Computed values

Hf2AuAl3 in R-3m by DFT-LDA -> lattice constant a 5.242 Å, lattice constant c 12.59 Å
BiSb3Se6, ultrathin sheet by r2SCAN meta-GGA -> lattice constant a 4.054 Å, lattice constant b 7.100 Å, height between the outermost atoms 6.970 Å
β-Sn3N4 by DFT (PBEsol) -> lattice constant a 8.831 Å, lattice constant c 3.436 Å, density 5.898 g/cm³, mean distance to the nearest neighbour 2.030 Å, mean distance from Sn to its 4 nearest neighbours 2.040 Å; vs lab value: Sn3N4 (γ, spinel, Fd-3m): density 7.42 g/cm³
GeSiO4 in Cmmm, N_O (next to 2 Ge and 1 Si), 1/16 substitution by DFT (PBE) -> lattice constant a 6.146 Å, lattice constant b 6.229 Å, lattice constant c 2.806 Å, mean distance from the doped site to its 3 nearest neighbours 1.874 Å, change in volume per atom 0.962 %
PtCu3 in Pm-3m by DFT (PBE) -> lattice constant a 3.730 Å; vs lab value: a = 3.68 Å (cP4)
Ca3CTe in Pm-3m, I_Te, 1/7 substitution by DFT (PBE) -> lattice constant a 5.040 Å, mean distance from the doped site to its 12 nearest neighbours 3.638 Å, change in volume per atom 0.444 %
Ta3NbC2 in P2/m, B substituting for C (site 2 of 4), 12.5% B by r2SCAN meta-GGA -> lattice constant a 5.409 Å, lattice constant b 3.125 Å, lattice constant c 9.940 Å, mean distance from the doped site to its 6 nearest neighbours 2.219 Å, change in volume per atom 0.704 %
Zr5AgSb3 in P63/mcm by DFT (PBE) -> lattice constant a 8.727 Å, lattice constant c 5.898 Å
SnGeO2 in P4/nmm, N_O (next to 4 Sn), 1/16 substitution by rev-vdW-DF2 -> lattice constant a 3.729 Å, lattice constant c 9.139 Å, mean distance from the doped site to its 4 nearest neighbours 2.165 Å, change in volume per atom -0.986 %
InGa2AlSb4 in Pmm2, Ge_Sb (next to 2 Ga and 2 In), 25% Ge-doped by r2SCAN meta-GGA -> lattice constant a 4.249 Å, lattice constant b 4.307 Å, lattice constant c 12.64 Å, mean distance from the doped site to its 4 nearest neighbours 2.576 Å, change in volume per atom -5.225 %
Ba2FeNbO6 in P4/mmm, La_Ba, 12.5% La-doped by DFT (PBEsol) (remark: not the ground state) -> lattice constant a 3.988 Å, lattice constant c 8.248 Å, mean distance from the doped site to its 12 nearest neighbours 2.812 Å, change in volume per atom -0.367 %
Sn4GeSeTe4 in Cm by DFT (PBEsol) -> lattice constant a 7.513 Å, lattice constant b 4.337 Å, lattice constant c 18.05 Å, β of the conventional cell 98.01 °
W3Mo5N8 in Pm by r2SCAN meta-GGA -> lattice constant a 4.930 Å, lattice constant b 2.839 Å, lattice constant c 11.46 Å
HfPtSSe3 in Pm by PBE+D3(BJ) -> lattice constant a 5.755 Å, lattice constant b 3.685 Å, lattice constant c 6.051 Å, density 8.314 g/cm³, mean distance to the nearest neighbour 2.500 Å, β of the conventional cell 90.87 °
RuCo6 in C2/m, Al_Co (next to 10 Co and 2 Ru), 8.33% Al-doped by DFT (PBEsol) -> lattice constant a 7.872 Å, lattice constant b 3.529 Å, lattice constant c 5.574 Å, mean distance from the doped site to its 12 nearest neighbours 2.527 Å, change in volume per atom 1.709 %
SnSSe in Cm, P_Se (site 4 of 4), 1/8 substitution by PBE+D3(BJ) -> lattice constant a 23.56 Å, lattice constant b 3.773 Å, lattice constant c 6.551 Å, mean distance from the doped site to its 3 nearest neighbours 2.603 Å, change in volume per atom -3.466 %
Ge7Si3 in Cm, B_Si (site 3 of 3), 1/9 substitution by DFT (PBEsol) -> lattice constant a 6.808 Å, lattice constant b 3.935 Å, lattice constant c 16.13 Å, mean distance from the doped site to its 4 nearest neighbours 2.135 Å, change in volume per atom -2.876 %
Pb2Sn4Se3Te3 in P2/m by r2SCAN meta-GGA -> lattice constant a 7.630 Å, lattice constant b 4.420 Å, lattice constant c 10.86 Å
chalcopyrite AgGaS2, Ge_Ga, 1/8 substitution by DFT (PBE) -> lattice constant a 5.792 Å, lattice constant c 10.76 Å, mean distance from the doped site to its 4 nearest neighbours 2.420 Å, change in volume per atom 1.024 %
Sn3SiC4 in P-43m, P_C, 1/16 substitution by DFT (PBEsol) -> lattice constant a 4.912 Å, mean distance from the doped site to its 4 nearest neighbours 2.413 Å, change in volume per atom 3.369 %
1T-TaSe2, Al_Ta, biaxial ε_∥ = -3% on (0001), 11.1% Al by PBE+D3(BJ) -> lattice constant a 3.337 Å, lattice constant c 6.222 Å, mean distance from the doped site to its 6 nearest neighbours 2.497 Å, change in volume per atom -0.421 %
In2Al5 in C2/m by DFT-LDA -> lattice constant a 8.942 Å, lattice constant b 2.964 Å, lattice constant c 9.971 Å, density 4.600 g/cm³, mean distance to the nearest neighbour 2.778 Å, β of the conventional cell 95.15 °
GeSi3C3Sn in Cm by DFT (PBEsol) -> lattice constant a 6.787 Å, lattice constant b 6.881 Å, lattice constant c 5.757 Å, density 4.677 g/cm³, mean distance to the nearest neighbour 1.999 Å, β of the conventional cell 124.6 °
nitratine (NaNO3), Si_N, 1/6 substitution by r2SCAN meta-GGA -> lattice constant a 5.138 Å, lattice constant c 16.48 Å, mean distance from the doped site to its 3 nearest neighbours 1.560 Å, change in volume per atom 3.191 %